DFT results

AM05 gives In3PSb2 in Imm2, No. 44 an elastic Debye temperature of 220.5 K.
PBEsol gives Pd4Ca2SiGeSb2 in Amm2, No. 38 an elastic Debye temperature of 226.1 K.
PET-OMat-S (machine-learned potential) predicts that BaSrAlNbO6 in F-43m has an elastic Debye temperature of 577.9 K.
PBEsol predicts that MnCaS2O8 in C2/m, No. 12 has an elastic Debye temperature of 446.5 K.
LDA+U predicts that MoSrS4 in I4_1/a, No. 88 has an elastic Debye temperature of 206.0 K.
BEEF-vdW predicts that RhIr2V in P4/mmm, No. 123 has an elastic Debye temperature of 472.8 K.
PBEsol predicts that Al2GaN2P in Cm, No. 8 has an elastic Debye temperature of 640.1 K.
PBEsol gives Cs3FrCl4 in Cmmm, No. 65 an elastic Debye temperature of 125.6 K.
PBEsol predicts that In2SiGeO7 in P2_1, No. 4 has an elastic Debye temperature of 458.4 K.
PBEsol gives Pb2ZnSn3S6 in C2/m an elastic Debye temperature of 207.7 K.
PBEsol predicts that Zn5BeS4Se2 in P3m1, No. 156 has an elastic Debye temperature of 348.3 K.
LDA gives Al3InN2As2 in P3m1, No. 156 an elastic Debye temperature of 391.0 K.